[HISS] interstitial-type O defect near the boundary of a SiO2 layer on Si3N4, 0.5 Å into the amorphous Si3N4 from interface 1, bonded to 2 Si at charge +1, bonded to 2 Si at charge -2 (remark: one site in one model; the defect moves or rebonds away from this site; its depth differs with its charge; the same calculation in HSE06 missed its lab check): 0/-1 CTL referenced to the VBM of amorphous Si3N4 = 2.10 eV, -1/-2 CTL referenced to the VBM of amorphous Si3N4 = 2.46 eV